Computed values

We ran PET-OMAD-S+D3(BJ) (machine-learned potential) on neutral Se$_{\mathrm{S}}$ (next to 3 Ge) in SnGeS$_{2}$Se$_{2}$ in #156 (pure-element reservoirs, 24-atom supercell) and found that its defect formation enthalpy ΔH$_{f}$ is 0.25 eV.
When AuCs$_{5}$As$_{2}$ (11$\bar{2}$0) in #166 (15.3 Å slab) is calculated with HSE06, the theoretical lowest direct bandgap is 0.594 eV.
We ran PET-MAD-S 1.6 (machine-learned potential) on Be2SeTe in I-42d and found that its incompressibility is 65 GPa.
When neutral La$_{\mathrm{Mg}}$ in Pt$_{2}$LaMg$_{2}$ in #123 (pure-element reservoirs, 30-atom supercell) is calculated with PET-OMat-S (machine-learned potential), the defect formation enthalpy ΔH$_{f}$ is 0.83 eV.
When neutral Si$_{\mathrm{Mn}}$ in FeMnLaSi$_{2}$ in #119 (periodic cell with 25 atoms) is calculated with HSEsol, the electronic DOS in a window of about ±0.4 eV centered on the Fermi energy is 0.308 states/eV per atom, the spin polarization around the Fermi energy is -28.48 %, the M$_{tot}$ per cell is 28.18 μ_B and the maximum atom-resolved spin moment is 3.802 μ_B.
We ran r2SCAN+SOC on AuPtRh$_{2}$Mg$_{4}$ (10$\bar{1}$0) in #166 (5.1 Å slab) and found that its work function Φ is 3.97 eV.
We ran r2SCAN+D3(BJ)-ATM on Sc$_{3}$Te$_{4}$ (001) in #12 (6.3 Å slab) and found that its electronic DOS in a window of about ±0.2 eV centered on the Fermi energy is 0.542 states/eV per atom.
When NpLi$_{2}$Na$_{2}$O$_{5}$ in #8 is calculated with PBEsol+U (remark: doubtful), the effective mass of electrons is 7.85 m0.